Crystal	Symmetry	Case	experimental value	Method	Remark	Result
Gd3YMo6O24	P1	-	-	r2SCAN	the magnetic order is undecided	site magnetic moment (max.) 6.89 μB; magnetic polarization J 0.53 T; ferromagnetic stabilization energy relative to the lowest competing magnetic order 0.0 meV per magnetic atom
Y3Pd5	P-62m	-	-	r2SCAN+rVV10	-	bulk modulus B 113 GPa
As2Se3	C2/m	-	As2Se3 (amorphous): optical gap = 1.8 eV (300 K, optical absorption); As2Se3 (phase not stated): smallest direct gap = 2.2 eV (single crystal, optical absorption and photoconduction)	HSE06	-	calculated minimum vertical gap between the valence and conduction bands 1.14 eV; calculated band gap with SOC 1.03 eV
Ti2GaO	P63/mmc	-	-	r2SCAN	the magnetic order is undecided	magnetic moment 0.00 Bohr magnetons per atom
Hf4N3	C2/m	(101) surface	-	r2SCAN	-	workfunction 3.05 eV
CaAl2O4-II	-	-	-	r2SCAN	-	magnetic moment 0.00 Bohr magnetons per atom
Sc2AlSi	Amm2	-	-	r2SCAN	-	bulk modulus B 89 GPa
KLaSiSe4	P21	(1 0 -4) surface	-	r2SCAN	-	surface energy σ 0.24 J/m^2